First-principles data

orthorhombic PtRuMoW (space group Ama2)
functional: SevenNet-0 (machine-learned potential)
minimum optical phonon frequency ω_min at the Γ point (imaginary modes negative): 51.15 cm⁻¹

trigonal Bi2STeBr2 (space group P3m1), in the Bi2STeCl2 lattice
functional: r2SCAN+D3(BJ)
minimum optical phonon frequency ω_min at the Γ point (imaginary modes negative): 25.69 cm⁻¹

LaFe2C2 (space group I4/mmm), +4.5% biaxial strain in the (001) plane
functional: LDA
minimum optical phonon frequency ω_min at the Γ point (imaginary modes negative): 103.0 cm⁻¹

trigonal Al2Zn2Se3Te2 (space group P-3m1)
functional: PET-OMAD-S+D3(BJ) (machine-learned potential)
minimum optical phonon frequency ω_min at the Γ point (imaginary modes negative): -63.95 cm⁻¹

tetragonal Ru2LaSiAs (space group I4mm), under biaxial strain of +1% in the (001) plane
functional: PBEsol
minimum optical phonon frequency ω_min at the Γ point (imaginary modes negative): 114.9 cm⁻¹

Au6MgAl (space group Fm-3m)
functional: EAM (force field)
minimum optical phonon frequency ω_min at the Γ point (imaginary modes negative): 36.88 cm⁻¹

orthorhombic Al3Ga3P4As2 (space group Pmm2)
functional: PBEsol
minimum optical phonon frequency ω_min at the Γ point (imaginary modes negative): 66.19 cm⁻¹

tetragonal TiSrGe (space group P4/nmm)
functional: PBEsol
minimum optical phonon frequency ω_min at the Γ point (imaginary modes negative): 82.96 cm⁻¹

orthorhombic V2NbC (space group Cmcm)
functional: r²SCAN
minimum optical phonon frequency ω_min at the Γ point (imaginary modes negative): 175.3 cm⁻¹

tetragonal GaPSe4 (space group P-42c), under 1 GPa pressure
functional: PET-OMat-S+D3(BJ) (machine-learned potential)
minimum optical phonon frequency ω_min at the Γ point (imaginary modes negative): 58.94 cm⁻¹

tetragonal ZnHgTe2 (space group I-42d), under 4.5 GPa pressure
functional: r²SCAN
minimum optical phonon frequency ω_min at the Γ point (imaginary modes negative): 16.97 cm⁻¹

BeZn3S3Te (space group P3m1)
functional: PET-MAD-S 1.6 (machine-learned potential)
minimum optical phonon frequency ω_min at the Γ point (imaginary modes negative): 44.41 cm⁻¹

Hg3NBr3 (space group Pm)
functional: PET-OMat-S (machine-learned potential)
minimum optical phonon frequency ω_min at the Γ point (imaginary modes negative): 15.47 cm⁻¹

rhombohedral In4S3 (space group R-3m)
functional: PET-MAD-S 1.6 (machine-learned potential)
minimum optical phonon frequency ω_min at the Γ point (imaginary modes negative): -112.1 cm⁻¹

Ta2V2WCr (space group P4mm)
functional: PBEsol
minimum optical phonon frequency ω_min at the Γ point (imaginary modes negative): 38.29 cm⁻¹

monoclinic ScGaRb2O4 (space group P2/m), in the K2GaScO4 lattice
functional: PBEsol
minimum optical phonon frequency ω_min at the Γ point (imaginary modes negative): 103.3 cm⁻¹
average electronic part of the relative permittivity: 4.173
direction-averaged n(0): 2.043

α-AuO2F6, under 2 GPa pressure
functional: r2SCAN+D3(BJ)
minimum optical phonon frequency ω_min at the Γ point (imaginary modes negative): 109.7 cm⁻¹

HfAg2 (space group P4/nmm), at 7.5 GPa
functional: PET-OMat-S (machine-learned potential)
minimum optical phonon frequency ω_min at the Γ point (imaginary modes negative): 65.37 cm⁻¹

L12 SnPt3
functional: PET-MAD-S 1.6 (machine-learned potential)
minimum optical phonon frequency ω_min at the Γ point (imaginary modes negative): 83.30 cm⁻¹

orthorhombic Co2V (space group Immm), in the WCo2 lattice
functional: PET-OMat-S (machine-learned potential)
minimum optical phonon frequency ω_min at the Γ point (imaginary modes negative): 133.5 cm⁻¹

Ga3AlP3Sb (space group Amm2)
functional: PET-OMAD-S (machine-learned potential)
minimum optical phonon frequency ω_min at the Γ point (imaginary modes negative): 52.04 cm⁻¹
average κL at room temperature: 19.60 W/(m K)
κl,avg (300 K, no isotope scattering): 20.14 W/(m K)

tetragonal TaAsO5 (space group P4/nmm), -3.6% strain along the [110] axis, no transverse cell relaxation
functional: PBEsol
minimum optical phonon frequency ω_min at the Γ point (imaginary modes negative): -115.3 cm⁻¹
average electronic part of the relative permittivity: 4.379
direction-averaged n(0): 2.093

Ba2AlTaO6 (space group Fm-3m)
functional: PBEsol
minimum optical phonon frequency ω_min at the Γ point (imaginary modes negative): 135.2 cm⁻¹
average electronic part of the relative permittivity: 4.715
average κL at room temperature: 8.926 W/(m K)
κl,avg (300 K, no isotope scattering): 8.961 W/(m K)
direction-averaged n(0): 2.171
birefringence (ne − no): 0.000

trigonal CoSrO6I (space group P312)
functional: PBEsol+U
minimum optical phonon frequency ω_min at the Γ point (imaginary modes negative): 125.6 cm⁻¹

Ba2Zn4AlGaPb2 (space group Amm2)
functional: r²SCAN
minimum optical phonon frequency ω_min at the Γ point (imaginary modes negative): 25.13 cm⁻¹

K2GaInO4 (space group P2/m)
functional: MACE-MPA-0 (machine-learned potential)
minimum optical phonon frequency ω_min at the Γ point (imaginary modes negative): 90.00 cm⁻¹

hexagonal Li6AsBi (space group P-6m2)
functional: PET-OMat-S (machine-learned potential)
minimum optical phonon frequency ω_min at the Γ point (imaginary modes negative): 57.58 cm⁻¹

In4P3Sb (space group R3m)
functional: LDA
minimum optical phonon frequency ω_min at the Γ point (imaginary modes negative): 31.90 cm⁻¹

BaCrF6 (space group R-3m), +1% biaxial strain in the (0001) plane, other dimensions held
functional: PBEsol
minimum optical phonon frequency ω_min at the Γ point (imaginary modes negative): 33.42 cm⁻¹

tetragonal ReRb2CsO4 (space group I-4)
functional: HSE06
minimum optical phonon frequency ω_min at the Γ point (imaginary modes negative): 47.85 cm⁻¹

MgHf2Rh (space group P4mm), at 6 GPa
functional: r²SCAN
minimum optical phonon frequency ω_min at the Γ point (imaginary modes negative): 123.8 cm⁻¹

CdCuOS (space group P4/nmm)
functional: SevenNet-0 (machine-learned potential)
minimum optical phonon frequency ω_min at the Γ point (imaginary modes negative): 39.20 cm⁻¹